hexagonal ZnO (P6_3mc), WZ, isotropic in-plane tensile strain in (10-10), out-of-plane σzz = 0 by r2SCAN meta-GGA -> distance between the Zn-O neighbours that the load stretches most (at 10% biaxial strain) 2.094 Å, distance between the Zn-O neighbours that the load stretches most (at 12% biaxial strain) 2.137 Å